First-principles data

## Cr$_{2}$VS$_{6}$ (P$\bar{3}$1m)
rVV10 results
remark: doubtful: the cell and its end members may not have kept one structure
energy of mixing from VS2 and CrS2 in the P-3m1 structure: 5.003 meV/atom

## CrV$_{2}$S$_{6}$ (P$\bar{3}$1m)
r2SCAN+rVV10 results
remark: doubtful: the cell and its end members may not have kept one structure
energy of mixing from VS2 and CrS2 in the P-3m1 structure: 2.877 meV/atom